First-principles data

1. m-hafnia, C replacing O neighboring an O vacancy (C_{O}–V_{O}), on the O site with 4 Hf neighbours at a mean 2.20 Å and the O site with 3 Hf neighbours at a mean 2.08 Å, net spin 0 μB at charge +2 and 1 μB at charge +1, in a metastable form at charge +1: HISS + one-dimensional multiphonon theory with HSE06 coupling (remark: it has rearranged away from the named sites; one charge is never the lowest (negative U); one vibration describes it poorly; the carrier moves to other atoms on the way, and a lower barrier may exist; near or past the s-wave limit, so it only shows fast capture; such values missed their lab check badly, and real capture can be far faster) direct multiphonon-emission cross section for conduction-band electron capture at 300 K, q = +2 2.1e-13 cm²
2. 4H-silicon carbide, P replacing C neighboring Ti replacing Si (P_{C}–Ti_{Si}), on the quasi-cubic site of C and the quasi-cubic site of Si, net spin 0 μB at charge +1 and 1 μB at charge 0: DD-r2SCAN + one-dimensional multiphonon theory with HSE06 coupling (remark: from an extrapolated curve; depends on where the coupling is taken; such values missed their lab check badly, and real capture can be far faster) direct multiphonon-emission cross section for conduction-band electron capture at 300 K, q = +1 1.2e-15 cm²